crystal & space group & functional & remark & formation enthalpy [eV/atom] \\
\hline
Ni$_{6}$Ag$_{2}$Co$_{3}$CuSn$_{4}$ & Cm & r2SCAN meta-GGA & doubtful & 0.09 \\